Calculated properties

AlMo3 (Pm-3n, no. 223), argon interstitial (Ar_i), ground-state configuration, Ar adjacent to 3 Mo and 2 Al by DFT-r2SCAN -> d_min(Ar-Mo) 2.23 angstrom, d_min(Ar-Al) 2.42 angstrom, distance between the Ar atom and the closest Mo site of the perfect lattice 1.75 angstrom